r2SCAN predicts that tetragonal LiO2Sb in P4/nmm, tetragonal has a mean electron effective mass of 0.29 m_e.